Calculated properties

## rhombohedral NbTaAg2O6 (space group R-3, #148), 1 + 1 superlattice
MACE-MPA-0 (machine-learned potential) results
arithmetic mean of the Voigt and Reuss shear moduli: 69.84 GPa
Hill-averaged Young's modulus: 183.5 GPa
maximum phonon frequency at Γ (simulation cell): 867.5 cm-1
VRH Poisson's ratio: 0.314
polycrystalline longitudinal elastic wave velocity vl: 5.765 km s⁻¹
polycrystalline transverse sound velocity: 3.003 km s⁻¹

## tetragonal CaSrH4 (space group P4/nmm, #129), 2 + 2 superlattice
PET-OMat-S+D3(BJ) (machine-learned potential) results
V/N: 14.6 Å³/atom

## hexagonal ZrHfCN (space group P-6m2, #187), 2 + 2 superlattice
DFT-PBE results
DOS near EF (about ±0.4 eV): 0.265 states/eV per atom

## cubic NiFeBeSi (space group F-43m, #216)
DFT (LDA) results
DOS near EF (about ±0.4 eV): 0.463 states/eV per atom

## MoTe2, two-dimensional (2D) nanosheet, two layers, parallel, Te over Te
LDA (VWN) results
computed VBM–CBM gap: 1.08 eV

## monoclinic Ta2LuLaO8 (space group C2, #5), 1 + 1 superlattice
SevenNet-0 (machine-learned potential) results
E_f: -3.29 eV per atom

## Tl2TeCl6 (space group Fm-3m)
PET-OMat-S (machine-learned potential) results
E_f: -1.02 eV per atom

## C, two-dimensional (2D) nanosheet
DFT-PBE results
WF: 4.25 eV